First-principles data

La4MgNi (space group F-43m) by r2SCAN meta-GGA → unscreened Drude plasma energy 1.41 eV, energy of the lowest plasmon mode 9.94 eV, plasmonic FOM (−Re ε/Im ε) at 633 nm 0.66, solar absorptance at zero transmittance 33 %, daylight transmittance of a 10 nm film 25 %, absorptive part ε2 of the interband dielectric function averaged from 800 to 2500 nm 58
InMg4Pt5 (space group P4/mmm) by r2SCAN meta-GGA → average QTAIM charge of Mg 1.62 e, average QTAIM charge of Pt -1.47 e, average QTAIM charge of In 0.86 e
alpha-KMo2O13P3 by r2SCAN+U → C11 115 GPa, C12 41.4 GPa, C13 25.5 GPa, C22 39.7 GPa, C23 19.3 GPa, C33 53.3 GPa
CsGdMgSe3 (space group Cmcm) by r2SCAN+rVV10 → atomic volume 31.4 Å^3/atom